Simulation summary

compound; system; theory; remark; result
Si(100)-(2×1), with one H on each dimer atom; one impact of a neutral 50 eV Ar atom, incident along the normal, aimed at a point 0.1 Å from the middle of the widest gap between the top atoms, on a line that passes 1.91 Å from Si 1.2 Å below the top and 0.15 Å from Si 2.5 Å below the top, slab at 0 K, depths below the host's highest atom, negative above it; r2SCAN molecular dynamics; one trajectory, not a mean; "projectile KE after 0.8 fs 50.02 eV; projectile KE after 5 fs 49.97 eV; projectile KE after 9.2 fs 49.83 eV; projectile KE after 13.4 fs 49.27 eV; projectile KE after 17.6 fs 47.20 eV; projectile KE after 22 fs 41.58 eV"
β-Si3N4(0001) with OH and NH coverages of 6.0 and 6.0 nm⁻²; one impact of a neutral 25 eV Ar atom, incident along the normal, aimed at a point 0.1 Å from the highest Si atom, on a line that passes 0.96 Å from O 1.2 Å above the top and 1.84 Å from H 1.1 Å above the top, slab at 0 K, depths below the host's highest atom, negative above it; r2SCAN molecular dynamics; "the total energy wasn't well conserved; one trajectory, not a mean"; "projectile KE after 1.2 fs 25.01 eV; projectile KE after 7.1 fs 24.85 eV; projectile KE after 13 fs 23.48 eV; projectile KE after 19.1 fs 17.82 eV; projectile KE after 20.3 fs 16.28 eV; projectile KE after 27.1 fs 10.77 eV"
(2×1)-reconstructed Si0.5Ge0.5(100) surface with every dimer atom capped by a single Cl; one impact of a neutral 15 eV Ar atom, incident along the normal, aimed at a point 0.1 Å from the highest atom, which is Cl, on a line that passes 0.10 Å from Cl 2.0 Å above the top and 0.75 Å from Ge at the top, slab at 0 K, depths below the host's highest atom, negative above it; r2SCAN molecular dynamics; one trajectory, not a mean; projectile KE after 81 fs 1.38 eV
fluorinated (-111) facet of m-HfO2 carrying 18.3 F per nm²; one impact of a neutral 25 eV F atom, incident along the normal, aimed at a point 0.1 Å from the highest Hf atom, on a line that passes 0.54 Å from F 1.8 Å above the top and 0.10 Å from Hf at the top, slab at 0 K, depths below the host's highest atom, negative above it; r2SCAN molecular dynamics; one trajectory, not a mean; "projectile KE after 25.7 fs 9.41 eV; projectile KE after 33.2 fs 6.47 eV; projectile KE after 56.8 fs 1.99 eV; projectile KE after 114.6 fs 0.45 eV; projectile KE after 142.3 fs 0.54 eV; projectile KE after 225.9 fs 0.15 eV"
non-crystalline SiO2 with Si-CH3 groups at 4.1 per nm²; one impact of a neutral 25 eV H atom, incident along the normal, on a line that passes 0.98 Å from H 1.2 Å above the top and 1.54 Å from H 1.4 Å above the top, slab at 0 K, depths below the host's highest atom, negative above it; r2SCAN molecular dynamics; "one trajectory, not a mean; a learned potential made the glass"; "projectile KE after 0.1 fs 25.02 eV; projectile KE after 1 fs 25.01 eV; projectile KE after 2 fs 24.89 eV; projectile KE after 2.9 fs 24.45 eV; projectile KE after 3.8 fs 23.53 eV; projectile KE after 4.7 fs 23.13 eV"
bare Cu(111) surface; one impact of a neutral 50 eV Ar atom, incident at 75° from the normal, on a line that passes 1.68 Å from Cu at the top and 0.98 Å from Cu at the top, slab at 0 K, depths below the host's highest atom, negative above it; r2SCAN molecular dynamics; one trajectory, not a mean; "projectile KE after 0.8 fs 50.03 eV; projectile KE after 5 fs 50.05 eV; projectile KE after 9.2 fs 50.02 eV; projectile KE after 13.4 fs 49.98 eV; projectile KE after 17.6 fs 49.93 eV; projectile KE after 21.8 fs 49.87 eV"
Mo(110) with 0.5 ML O in threefold hollows, (2×1); one impact of a neutral 50 eV Ar atom, incident at 75° from the normal, on a line that passes 1.77 Å from O 1.1 Å above the top and 0.94 Å from O 1.1 Å above the top, slab at 0 K, depths below the host's highest atom, negative above it; r2SCAN molecular dynamics; one trajectory, not a mean; "projectile KE after 0.8 fs 50.02 eV; projectile KE after 5 fs 50.00 eV; projectile KE after 9.2 fs 49.97 eV; projectile KE after 13.4 fs 49.98 eV; projectile KE after 17.6 fs 49.98 eV; projectile KE after 21.7 fs 49.98 eV"